First-principles data

Q: What does DFT (r2SCAN) give for rock-salt lead sulfide?
A: The formation energy per atom is -0.67 eV per atom.
Experimentally, it has a formation enthalpy of -100 kJ/mol (298 K).

Q: What does r2SCAN+U give for monoclinic Cr2Li9F15 (Cm, No. 8)?
A: The average volume per atom is 9.4 Å^3/atom.

Task: estimate the DFT (r2SCAN) result for cubic AlLi2Ge (F-43m, No. 216).
Answer: average volume per atom 16.1 Å^3/atom

Q: What does DFT (r2SCAN) give for Ti3TlC (Pm-3m)?
A: The formation energy per atom is -0.53 eV per atom.

Q: What does DFT (r2SCAN) give for tetragonal RuZrSi3 (I4mm, No. 107)?
A: The theoretical E_g is 0.00 eV.

Task: estimate the DFT (r2SCAN) result for hexagonal Nb2K2Si3O12 (P-6, No. 174).
Answer: theoretical E_g 3.24 eV

Q: What does hybrid DFT (HSE06) give for rhombohedral ScBr3 (scandium bromide) (R-3, No. 148)?
A: The theoretical E_g is 4.25 eV.
Measurements on it find an optical gap of 3.5 eV (p to d band edge, approximate, optical absorption).

Task: estimate the DFT (PBEsol) result for cubic barium zirconate.
Answer: high-frequency dielectric constant ε_∞ 4.93, lowest optical phonon frequency at Γ 88 cm⁻¹, maximum zone-center phonon frequency with LO-TO splitting 691 cm⁻¹ and average frequency of the IR-active modes 101 cm⁻¹
As measured, it has an electronic permittivity of 4.

Q: What does r2SCAN+rVV10 give for tetragonal Nb2Ti2BaO6 (P4/mmm, No. 123)?
A: The total magnetic moment per atom is 0.00 μB per atom.

Q: What does DFT (r2SCAN) give for trigonal ScCdLiF6 (P-31c, No. 163)?
A: The theoretical direct gap E_g^dir is 6.28 eV.

Q: What does r2SCAN+rVV10 give for monoclinic Be2NaF5 (C2, No. 5)?
A: The average volume per atom is 11.8 Å^3/atom.

Q: What does DFT (PBE) give for rhombohedral Mg4KAs3 (R-3m, No. 166) (gap: HSE06, wavelength: 589, thickness: 500)?
A: The theoretical Kane energy parameter of the lowest vertical band-to-band transition is 2.01 eV.

Task: estimate the r2SCAN+rVV10 result for trigonal In3Hf2CCl2 (P-3m1, No. 164).
Answer: formation energy per atom -1.05 eV per atom

Q: What does HSE06+D3 give for triclinic H3F6N (P1, No. 1)?
A: The theoretical E_g is 8.70 eV.

Task: estimate the isotropic Eliashberg theory in PBEsol result for trigonal Li7B2 (P-3m1, No. 164).
Answer: isotropic Eliashberg T_c 0.4 K

Q: What does DFT (r2SCAN) give for orthorhombic BiTeBr (bismuth tellurobromide) (Pnma, No. 62)?
A: The high-frequency dielectric constant ε_∞ is 9.21.